First-principles data

gas-phase protolysis Co(acac)2 + (CH3)3CNH2 → Co((CH3)3CNH)(acac) + Hacac, Hacac: acetylacetone (enol), acac: acetylacetonate
functional: collision-limit rate theory on PBE0-D3(BJ)//ωB97X-D3(BJ)
remark: the same calculation in ωB97M-V missed its lab check on rates; no saddle was found, and the real rate may be far lower
log10 of an upper limit on the rate constant (cm³ molecule⁻¹ s⁻¹) at 100 °C in the high-pressure limit: -28.0
log10 of an upper limit on the rate constant (cm³ molecule⁻¹ s⁻¹) at 200 °C in the high-pressure limit: -23.8
log10 of an upper limit on the rate constant (cm³ molecule⁻¹ s⁻¹) at 300 °C in the high-pressure limit: -21.1
log10 of an upper limit on the rate constant (cm³ molecule⁻¹ s⁻¹) at 400 °C in the high-pressure limit: -19.1

α-cristobalite SiO2(101) with 4.9 single silanols per nm², C atom (in C12H14O3Y; bonded to H, O and 2 C) of the adsorbed product of the step O-Y(MeCp)2* + O3 → O-Y(MeCp)(MeCpO3)* (earlier: Y(MeCp)3 binds at O-H and loses MeCp as MeCpH), coverage 0.61 per nm²
functional: r2SCAN+rVV10
remark: the product may have lower forms
bond length d(C-H): 1.09 angstrom
bond length d(C-O): 1.47 angstrom
minimum bond distance r$_{min}$(C–C): 1.50 angstrom
longest C–C bond length: 1.57 angstrom
height z (z = 0 at the top heavy atom of the adsorbate-free surface): 1.6 angstrom

gas-phase protolysis TS, RuOF$_{4}$ + HN(CH$_{3}$)$_{2}$ ⟶ RuO(N(CH$_{3}$)$_{2}$)F$_{3}$ + HF, singlet PES
functional: ωB97X-D3(BJ)
incipient H–F bond distance: 1.11 angstrom
Mayer's bond order for the nascent hydrogen-fluorine bond: 0.58

the reaction AlH(CH3)2* → AlH(CH3)* + CH3* on Al-terminated Al3Ta(110) precovered with 5.7 I per nm², 1.4 nm² cell
functional: RPBE//rev-vdW-DF2
remark: the layer rearranges into a higher form than its reference, and a lower one may exist; only an estimate, as no saddle converged; it binds differently on the clean surface; further bonds break past the saddle
change in transition-state energy from the clean surface, with both energies relative to the gas: 0.70 eV

a-InGaO (In:Ga = 1:5), In atom (bonded to 6 O; to 5 O without the defect; 2.57 Å from the defect) at interstitial H (charge +1; as a hydroxyl; nearest metals Ga at 2.5 Å, In at 2.6 Å, Ga at 2.6 Å, In at 2.6 Å and Ga at 2.7 Å)
functional: DFT-r2SCAN
remark: not checked against measurements; a learned potential made the glass; without the cell's charged background, about 0.2 eV higher per unit of positive charge; with the core hole its sign may differ
initial-state ΔBE(In 1s) vs. the In mean in the defect-free film: 0.12 eV
defect-induced initial-state shift in the In 1s binding energy of the same atom: 0.21 eV

N$_{2}$H$_{4}$* → 2 NH$_{2}$* reaction on the (10$\bar{1}$5) facet of Ru carrying 1.8 EtCp ligands per nm², simulation cell of 1.69 nm² in the surface plane
functional: rev-vdW-DF2
remark: this method missed its lab check on clean surfaces' barriers; any barrier to entering the layer is left out
E$_{TS}$ relative to the gas-phase reactant: -1.27 eV

Si on Hf's site near the interface of HfO2/SiO2 on Si(001), 4.5 Å deep in a-HfO$_{2}$, measured from interface 3, the 2nd SiO$_{2}$/HfO$_{2}$ interface, 7-fold O-coordinated site
functional: DFT-HSE06
remark: one site in one model; shallow levels aren't counted; includes a wider rearrangement of the stack
q for all E$_{F}$ within the Si band gap: 0.00 e

a shorted capacitor of polar (Pca21) Hf0.5Zr0.5O2 (001) between Pd(111) electrodes, 8 cation planes thick, ordered alloy, fcc Pd strained to fit the film, abrupt single-domain model, polarization counted from cubic fluorite
functional: spin-polarized r2SCAN+rVV10 on geometries relaxed without spin
remark: the same calculation in r2SCAN+rVV10 missed its lab check; the electrode is strained by up to 5.4%; includes any change in the interface's bonding
electron barrier with polarization pointing away from the electrode minus that with it pointing toward the electrode: -0.67 eV

Mg [P63/mmc], cleavage on the (10-10) plane, cut between atomic planes 1.83 Å apart
functional: PBEsol on rescaled r2SCAN geometries
remark: not checked against measurements
work of cleavage into two relaxed (1×1) surfaces: 1.418 J/m²
unrelaxed work of separation (both surfaces combined): 1.437 J/m²
σ$_{max}$ of the rigid traction–separation curve (estimated at the r²SCAN peak position): 7.44 GPa

interstitial H near the interface of HfO2 on GaN(0001), 1.0 Å into the amorphous HfO2 from interface 1, the Ga face, (0001), of GaN against HfO2, bonded to 1 O at charge +1, bonded to 2 Hf at charge -1
functional: DFT-HSE06
remark: one site in one model; shallow levels aren't counted
equilibrium trap charge state with the Fermi level at E$_{v}$ of GaN: 1 e
stable charge state for the Fermi level at the GaN conduction band minimum: -1 e

amorphous Ga-Zn oxide (Ga:Zn = 1:5), O atom (bonded to 4 Zn at 1.97 to 1.98 Å), defect-free, quenched sample 7
functional: HSE06 on r2SCAN geometries
remark: such values missed their lab check; a learned potential made the glass
C_Q (e²qQ/h) of ¹⁷O: -1.83 MHz

tetragonal (P42/nmc) HfO$_{2}$ co-doped with 9.38 at.% La and 9.38 at.% V (cation basis), unstressed, disorder represented by a single Hf$_{26}$La$_{3}$V$_{3}$O$_{64}$ quasirandom cell
functional: r2SCAN+rVV10
remark: the tetragonal cell is distorted, and is tetragonal only on average
average transverse effective charge Z*$_{T}$ of La: 4.32 e
average transverse effective charge Z*$_{T}$ of Hf: 5.30 e
average transverse effective charge Z*$_{T}$ of V: 4.90 e
average transverse effective charge Z*$_{T}$ of O: -2.58 e

monoclinic hafnia [P2$_{1}$/c], N$_{\mathrm{i}}$–Ti$_{\mathrm{Hf}}$, charge 0, spin 1/2, about C1 symmetry, nucleus: Hf with 7 O at 2.05 to 2.54 Å and 1 N at 2.45 Å, 2.45 Å from the atom with the most spin
functional: r2SCAN on HSE06 geometries
remark: hardly checked against measurements for such a metal; this charge is never the stable one; the isotropic part lacks core polarization
Hf-177 isotropic HFCC: 4.56 MHz
¹⁷⁷Hf anisotropic hyperfine parameter b (A∥ = a + 2b): 2.23 MHz

short-circuited TiN(111)/AlN(0001)/TiN(111) capacitor with a wurtzite film and Ti-terminated electrodes, 8 cation planes thick, rock-salt TiN strained to fit the film, abrupt single-domain model, with 1/3 N added for each outermost cation at its top interface, at the top electrode
functional: TASK on r2SCAN+rVV10 geometries
remark: the same calculation in r2SCAN+rVV10 missed its lab check; includes any change in the interface's bonding
electron barrier with polarization pointing away from the electrode minus that with it pointing toward the electrode: -0.03 eV

adsorbate-free W$_{2}$N(001) (tetragonal, β-Mo$_{2}$N prototype), ordered monolayer of the phosphonic acid C6H7O3P (R-PO(OH)2 → RPO3H* + ½ H2, R = phenyl), 2-molecule cell, 3.64 molecules/nm²
functional: rev-vdW-DF2
remark: this kind of calculation missed its lab check; such tilts were far too large
mean chain tilt from the substrate normal: 26.5 degrees

splitting of surface-bound MoI$_{2}$ into surface-bound MoI and one iodine adatom on the molybdenum/silicon-terminated (110) face of tetragonal MoSi$_{2}$
functional: r2SCAN+rVV10//rev-vdW-DF2
remark: this method puts whole depositions too far uphill
reaction energy at infinite separation of the adsorbed species: 0.75 eV

bare MgO(100), ordered monolayer of the alcohol C10H5F17O (R-OH → RO* + H*, R = 1H,1H,2H,2H-perfluorodecyl, H* on a surface anion)
functional: r2SCAN+rVV10 on rev-vdW-DF2 geometries
remark: not checked against measurements; a small difference, which magnifies errors; at one density or more, protons moved, so the layer isn't quite the equation's product
reaction energy ΔE$_{r}$ per molecule inserted into the monolayer (from 2.84 to 3.25 molecules/nm², negative if downhill): -3.3 eV
reaction energy ΔE$_{r}$ per molecule inserted into the monolayer (from 3.25 to 3.79 molecules/nm², negative if downhill): -0.9 eV

4H-silicon carbide, F$_{\mathrm{i}}$–Be$_{\mathrm{Si}}$, 4H polytype, charge -1, C1 symmetry, local vibrational mode: the highest of 5, mainly a stretch of C-F
functional: DFT-r2SCAN
remark: may lie within the host's longitudinal optical band
fraction of the mode's kinetic energy localized on the defect's F atom: 0.40
fraction of the mode's kinetic energy on a C atom 1.45 Å from the defect's F atom: 0.28
fraction of the mode's kinetic energy on a C atom 1.87 Å from the defect's Be atom: 0.12
fraction of the mode's kinetic energy localized on the defect's Be atom: 0.04
fraction of the mode's kinetic energy on a C atom 1.84 Å from the defect's Be atom: 0.02
angle between the c axis and the displacement of the defect F atom: 5 degrees

reaction TaH2(NH3)Cp2* → TaH2(NH2)Cp2* + H* on N-terminated ε-TaN(10-11)
functional: RPBE//rev-vdW-DF2
remark: an adsorbate's ring lies on the surface, and has nearly left its metal; the saddle is mainly another motion than the bond's breaking
forward activation barrier from the adsorbed reactant: 1.34 eV

gas-phase reaction Hf(N(CH3)2)3Cp + SiH(NH2)3 → HfH(N(CH3)2)3 + Si(NH2)3(cyclo[CHCHCHCHCH]), second reactant: a molecular model of a hydride on nitride; surface modeled: silicon nitride
functional: ωB97X-D3(BJ)
remark: another of the model's groups binds in the highest saddle, which may lie too low
Δ‡S at 298 K and 1 bar (singlet PES, referenced to separated reactants): -219.2 J/(mol K)
ΔZPE‡ (singlet, relative to separated reactants): 8.0 kJ/mol

MoF$_{5}$ on C$_{2}$H$_{5}$-precovered Mo(110) (3.6 C$_{2}$H$_{5}$/nm²), simulation cell of 1.12 nm² in the surface plane
functional: r2SCAN+rVV10//rev-vdW-DF2
remark: the same calculation in rev-vdW-DF2 missed its lab check on clean surfaces; it may split as it lands
energy of adsorption (negative = exothermic): -4.92 eV

clean nickel (111) surface, ordered monolayer of the thiol C8H18S (R-SH → RS* + ½ H2, R = octyl), 2-molecule cell, 5.5 molecules/nm²
functional: r2SCAN+rVV10 on rev-vdW-DF2 geometries
remark: not checked against measurements; uncertain by about 0.2 μB
change in the ferromagnetic slab's spin magnetic moment on monolayer formation: -0.3 μB per molecule

hexafluoroacetylacetone (enol) adsorbed on Si(100)-(2×1), with one F on each dimer atom, coverage 0.85 per nm², reacted: 1 of its O on 1 Si, 1 of its C on 1 Si, inserted into a surface bond, and in the adsorbate 1 O-H bond opened and 1 O-H bond formed, and in the surface 1 Si-Si bond opened
functional: ωB97M-V//r2SCAN+rVV10
remark: not checked against measurements; other products may be lower
adsorption energy of the reacted state relative to the gas-phase molecule (negative if exothermic): -1.82 eV

wurtzite GaN [P63mc], Ca on Ga's site next to P on N's site, net spin 0 μB at charge +3 and 1 μB at charge +2, in a metastable form at charge +2
functional: DFT-r2SCAN
remark: it has rearranged away from the named sites; one charge is never the lowest (negative U); the same atoms are lower as another defect; from an extrapolated curve; such values missed their lab check
reorganisation energy λ for q = +3, starting at the q = +2 equilibrium geometry: 1.32 eV
reorganisation energy λ for q = +2, starting at the q = +3 equilibrium geometry: 2.17 eV

Sb substituting for Si at the coincidence interface of C54 TiSi$_{2}$(001) with N-terminated TiN(111), a single solute atom per 1.38 nm², 7:19 in-plane cell ratio, misoriented by 4.2°, TiN strained -3.1%/-3.6%, shortest axis taken as a and longest as c
functional: RPBE
remark: the same calculation in r2SCAN missed its lab check; an idealized interface, with no sites tried inside the TiN; the host has moments that may be an artifact; the conductor would break within itself first; the fracture surfaces are metastable
solute-induced change in the work of separation per solute atom in the Rice-Wang model, solute on the TiSi$_{2}$ side after fracture (negative = embrittling): -1.21 eV

titanium silicocarbide [P6$_{3}$/mmc], point defect Zn$_{\mathrm{i}}$
functional: PBEsol on r2SCAN geometries
remark: not checked against measurements
solution energy of Zn relative to bulk Zn: 1.28 eV

amorphous In-Ga-Zn oxide (In:Ga:Zn = 10:1:1), In atom (bonded to 5 O at 2.02 to 2.27 Å), defect-free, quenched sample 6
functional: HSE06 on r2SCAN geometries
remark: such values missed their lab check, which had only other elements; a learned potential made the glass
C_Q (e²qQ/h) of ¹¹⁵In: -113 MHz

amorphous SiOₓ with x = 1.75 (modelled as Si40O70), reaction Si-O + HBr → Si-Br + H-O of one molecule with one Si-O bond, at one 1.63 Å bond picked as typical, with the attacked Si bonded to 3 O and 1 Si, and the leaving O to 2 Si at an angle of 147° to the bond
functional: PBE0-D3(BJ) on r2SCAN+rVV10 geometries
remark: the glass is a bond-switching model; the attacked bond doesn't fully break
calculated cell bandgap at the Γ point after the reaction: 5.86 eV

perovskite-type BaTiO$_{3}$ in which sodium replaces 4 of the barium atoms and tantalum replaces 4 of the titanium atoms in 8 formula units, monoclinic Cc, single special quasirandom structure at zero stress, pseudocubic axes a ≤ b ≤ c
functional: PBEsol on r2SCAN+rVV10 geometries
remark: not checked against measurements
avg. O Born effective charge (BEC, aa component): -3.12 e
avg. O Born effective charge (BEC, bb component): -3.04 e
avg. O Born effective charge (BEC, cc component): -3.04 e

cleavage of the Si–O bond by H$_{3}$PO$_{4}$ in water for the Si(OH)$_{2}$F-OSi(OH)$_{3}$ cluster model of SiO$_{2}$, with 3 extra explicit water molecules and 1 M etchant, via an associative route
functional: r2SCAN-D4/SMD//B3LYP-D4
remark: this method missed its lab check
activation free energy at 25 °C (largest rise from the reactants or any earlier minimum): 54.2 kJ/mol
log10 of the Eyring rate constant per bond (s⁻¹) at 25 °C and 1 M etchant: 3.3

cubic boron arsenide [F$\bar{4}$3m], point defect Cr$_{\mathrm{B}}$, most stable geometry for each charge state
functional: DFT-r2SCAN
remark: not checked against measurements
one third of the trace of the isotropic elastic dipole tensor, Tr(P)/3, in the +1 charge state with the Fermi energy at the valence-band edge (positive if the defect expands the lattice): 13.7 eV

formation of W(SiH$_{2}$CH$_{3}$)(CH$_{3}$)$_{5}$ from W(CH$_{3}$)$_{6}$ and SiH$_{2}$ via gas-phase insertion
functional: collision theory for hard spheres 5 Å across
remark: not checked against measurements; no saddle was found, and the real rate may be far lower; may be far slower at low pressure
log10 of an upper limit on the rate constant (cm³ molecule⁻¹ s⁻¹) at 100 °C in the high-pressure limit: -9.4
log10 of an upper limit on the rate constant (cm³ molecule⁻¹ s⁻¹) at 200 °C in the high-pressure limit: -9.3
log10 of an upper limit on the rate constant (cm³ molecule⁻¹ s⁻¹) at 300 °C in the high-pressure limit: -9.3
log10 of an upper limit on the rate constant (cm³ molecule⁻¹ s⁻¹) at 400 °C in the high-pressure limit: -9.2